First-principles data

1. RhSr–a-ZrO$_{2}$ interface: r2SCAN with HSE06 band edges (remark: a learned potential made the glass; doubtful) hole Schottky barrier 4.352 eV
2. largely disordered Tl$_{3}$Ni–a-HfO$_{2}$ interface, with 2 O/nm² at the interface: r2SCAN with HSE06 band edges (remark: a learned potential made the glass; doubtful) hole Schottky barrier 3.642 eV
3. a-Nd$_{0.6}$Sc$_{0.4}$O$_{1.09}$N$_{0.27}$–GaN interface: r2SCAN with hybrid band edges (remark: a learned potential made the glass; this method failed a lab check: barrier for electrons; 4f levels left out) conduction band step from GaN to Nd$_{0.6}$Sc$_{0.4}$O$_{1.09}$N$_{0.27}$ 1.12 eV
4. TiN(001) on HfSi2(111) (C49 structure): r2SCAN+rVV10 work of interfacial separation per unit area 1.46 J/m^2, W$_{ad}$ (capped at 2γ_metal) 1.46 J/m^2, contact angle 100 deg, interface spacing 1.87 Å
5. I$\bar{4}$2d CuInSe$_{2}$(103)/I$\bar{4}$2d AgGaS$_{2}$(103) interface: r2SCAN+rVV10 interface separation work (W$_{sep}$) 1.52 J/m^2, minimum distance across the interface 2.27 Å, interface dipole Δ -0.67 eV
6. F$\bar{4}$3m CdS(110)/Fd$\bar{3}$m Bi$_{2}$Sn$_{2}$O$_{7}$(110) interface: r2SCAN+rVV10 interface separation energy 0.61 J/m^2, minimum interfacial distance 2.27 Å, interface dipole Δ 0.42 eV
7. Fm$\bar{3}$m Pt(100)/R$\bar{3}$m Ba$_{2}$NF(10$\bar{1}$4) interface: r2SCAN+rVV10 (remark: this method failed a lab check: work of separation) interface separation energy 2.45 J/m^2
8. Cu(111)–rutile-type SnO$_{2}$(101) interface: r2SCAN+rVV10 with HSE06 band edges electron Schottky barrier -0.01 eV [measured: Cu on SnO2: Schottky barrier for electrons = 0.47 eV (298 K, photoresponse)]